DFT results

Ge dangling bond (backed by two Si and one Ge) with P in place of the Ge near the interface of SiO2 on relaxed Si0.25Ge0.75(001), 1.4 Å deep in Si$_{0.25}$Ge$_{0.75}$, measured from interface 1 by HISS (remark: one site in one model; shallow levels aren't counted) → stable charge across the gap of Si0.25Ge0.75 0.00 e